DFT results

Task: estimate the ωB97M-V/SMD//B3LYP-D4 with no outer waters result for the aqueous species Fe(CN)(H2O)5⁺ (octahedral, quintet, ligand bound by 1 C; ligand, in any protonation state: cyanide).
Answer: WBI between Fe and the ligand's donor C 0.36, lowest Fe–H2O bond order (Wiberg) 0.13 and maximum Fe–OH₂ Wiberg bond index 0.15

Task: estimate the optB88-vdW//rev-vdW-DF2 result for Ru(CH2C(CH)CH2)(C6H6) on Ru(0001) (remark: the same calculation in rev-vdW-DF2 missed its lab check).
Answer: formation energy, ΔE_form, using solid Ru, CH4 gas and H2 gas as references 8.58 eV

Q: What does DD-PBE0 on HSE06 geometries give for Si-site Cu in N2OSi2 [No. 36] (charge -2, spin 1/2, about C1 symmetry, nucleus: Si with 1 O at 1.63 Å and 3 N at 1.65 to 1.74 Å, 2.98 Å from the atom with the most spin)?
A: The atomic spin population (Voronoi partitioning) is 0.002 electrons.

Q: What does B2GP-PLYP-D3(BJ)//ωB97X-D3(BJ) give for the gas-phase dissociative ionization e⁻ + Ru(C4H6)(CO) → Ru(CO)⁺ + 1,3-C4H6 + 2 e⁻ (ligand: butadiene) (remark: not checked against measurements)?
A: The thermochemical threshold Eth(0 K) is 10.52 eV.

Task: estimate the HSE06 on r2SCAN geometries result for a Ga atom (bonded to 4 O; 3.25 Å from the defect) at interstitial H (charge -1; as a hydroxyl; nearest metals Ga at 2.5 Å, Ga at 2.5 Å, Zn at 2.9 Å, Ga at 3.0 Å and Ga at 3.2 Å) in amorphous oxide of Ga and Zn in the atomic ratio 2:1 (remark: such values missed their lab check; a learned potential made the glass; metals trap two of the electrons, and in HSE06 such forms are almost never as stable as charge +1; includes a lasting rearrangement of the glass).
Answer: gallium-71 quadrupolar coupling C_Q 19.5 MHz

Q: What does hybrid DFT (HSE06) give for near-interfacial H_i defect in an a-ZrO2/a-Al2O3 stack (within amorphous Al2O3, 2.2 Å off interface 1, attached to 1 O in charge state q = +1, to 1 Al in charge state q = -1) (remark: one site in one model; a metastable level; the H stays a proton, with its electrons on the stack's own atoms; this method missed its lab check; includes rebonding)?
A: The vertical charge transition level above the VBM of amorphous ZrO2 (charge -1 → 0) is 0.12 eV, the E_rel (q: -1 → 0, after the vertical transition) is 3.24 eV and the ΔQ between the relaxed geometries of charge states 0 and -1 is 17.7 amu^½ Å.

Q: What does r2SCAN-D4//ωB97X-D3(BJ) give for the gas-phase ion-pair formation e⁻ + ZnEt(tBu) → ZnEt⁻ + tBu⁺ + e⁻ (remark: not checked against measurements)?
A: The thermochemical threshold Eth(0 K) is 8.31 eV.

Task: estimate the RPBE//rev-vdW-DF2 result for the reaction NbCl* + H* → Nb* + HCl* on Si-terminated NbSi2(10-12).
Answer: energy barrier measured from the isolated adsorbed reactants 2.78 eV

Q: What does B3LYP-D4/C-PCM with no outer waters give for aqueous-phase [Ti(C2H4NO2)(OH)3(H2O)] (distorted octahedral, singlet, ligand bound by 1 amine N and 1 carboxyl O; ligand, in any protonation state: glycinate)?
A: The Ti–O(carboxyl) bond length is 2.026 Å, the bond length d(Ti–N) to the amine donor is 2.247 Å, the shortest titanium–hydroxide bond length is 1.835 Å, the longest Ti–O(hydroxo) distance is 1.852 Å and the Ti–Ow bond distance is 2.289 Å.

Q: What does DFT (r2SCAN) give for the H-H pair (H_i–H_i) in wurtzite BeO (minimum-energy configuration at every charge state) (remark: not checked against measurements)?
A: The lowest principal value of the force dipole tensor at defect charge q = 0 (positive when it dilates the crystal) is 9.4 eV, the median of the three elastic dipole tensor eigenvalues for the defect with charge 0 (positive when the crystal tends to expand) is 9.4 eV and the maximum eigenvalue of the elastic dipole tensor Pij for q = 0 (positive = expansive) is 9.7 eV.

Task: estimate the r2SCAN-D4//ωB97X-D3(BJ) result for the gas-phase dissociative electron attachment e⁻ + Zr(OMe)4 → Zr(OMe)3⁻ + OCH3 (remark: not checked against measurements).
Answer: thermochemical threshold Eth(0 K) 4.43 eV

Q: What does ωB97M-V//ωB97X-D3(BJ) give for gaseous Mo(C4H6)(CO) (name: (butadiene)(carbonyl)molybdenum) (remark: not checked against measurements; a ground state's spin is unsure)?
A: The adiabatic IE is 6.55 eV, the adiabatic electron affinity (AEA) is 0.70 eV and the vertical electron detachment energy of the anion is 0.73 eV.